Calculated properties

crystal & space group & case & theory & remark & result & experimental value \\
\hline
Ti$_3$MoRh$_2$ & P4/mmm & - & SG4 & - & average volume per atom 14.8 Å3/atom & - \\
MgTaRuIr & F-43m & - & DFT-HSE06 & doubtful & calculated direct band gap 0.377 eV & - \\
Hf$_3$NbAl$_2$ & P-3m1 & - & DFT-HSE06 & doubtful: it includes the strain energy of another functional's geometry & formation enthalpy -0.34 eV per atom & - \\
LaAgCdP$_2$ & P3m1 & - & DFT-PBEsol & - & formation enthalpy -0.71 eV per atom & - \\
HfTaPd$_{10}$ & C2/m & - & mBEEF & - & N(E) within ~0.4 eV of E$_F$ 0.500 states/eV per atom & - \\
ordered FeSi$_{0.25}$Ge$_{0.75}$ & Im-3m & - & PET-OMat-S (machine-learned potential) & - & transverse wave speed c$_T$ in a polycrystalline solid 2.984 km s⁻¹; θ$_D$^el 439.9 K & - \\
Ta$_2$GaC MAX phase & P6$_3$/mmc & - & DFT-HSE06 & - & calculated E$_{gap}$ 0.00 eV & - \\
LaPd$_4$Pt & Cmmm & - & r2SCAN-L & doubtful: it includes the strain energy of another functional's geometry & formation enthalpy -0.63 eV per atom & - \\
Ba2FHI2 & P-4m2, #115 & - & DFT-PBEsol & - & lowest zone-centre optic mode frequency (negative when imaginary) 64.87 cm^-1; mean electronic dielectric constant ε$_∞$ 4.375; directionally averaged long-wavelength refractive index 2.092; birefringence Δn (n$_e$ − n$_o$) -0.003 & - \\
CuAu$_2$BiSe$_4$ & I-42m & - & DFT-r2SCAN & - & formation enthalpy -0.06 eV per atom & - \\
ScCo$_2$Cd & C2/m & - & DFT-r2SCAN & - & net magnetization 0.43 μB per atom & - \\
Rb2Sb2STe3 & P1 & - & PET-MAD-S 1.6 (machine-learned potential) & - & average volume per atom 41.0 Å3/atom & - \\
Ga2PAs & P3m1 & +3.38% shear strain between [11-20] and [1-100] & DFT-HSE06 & - & calculated direct band gap 1.442 eV; E(ε) − E(0) 4.065 meV/atom; shear stress 1.779 GPa & GaP0.5As0.5 (alloy, F-43m): smallest direct gap 2.04 eV (polycrystal, 1e+17 carriers per cm³, 300 K, electroreflectance) \\
Ta2Nb2As5P3 & P1 & - & r2SCAN+rVV10+SOC & doubtful: it includes the strain energy of another functional's geometry & formation enthalpy -0.65 eV per atom & - \\
calcium trisulfide & Aea2 & -0.75% biaxial strain in the (001) plane & DFT-PBEsol & doubtful & mean electronic dielectric constant ε$_∞$ 6.971; directionally averaged long-wavelength refractive index 2.640 & - \\
La$_2$YScO$_6$ & P-6m2 & - & MACE-MPA-0+D3(BJ) (machine-learned potential) & - & C44 23.97 GPa; maximum phonon frequency at Γ (simulation cell) 628.1 cm^-1; energy relative to the composition-weighted average of LaYO$_3$ and LaScO$_3$ in their P-6m2 forms 17.70 meV/atom; ν$_H$ 0.358; longitudinal sound velocity v$_l$ (polycrystalline) 5.961 km s⁻¹; transverse wave speed c$_T$ in a polycrystalline solid 2.805 km s⁻¹ & - \\